ErS<sub>2</sub> (No. 140) / r2SCAN meta-GGA (remark: 4f moments left out; the magnetic order is undecided) / magnetization M: 0.08 μ_B/atom
CdIr<sub>4</sub>NaSi<sub>4</sub> (No. 123) / r2SCAN meta-GGA / magnetization M: 0.00 μ_B/atom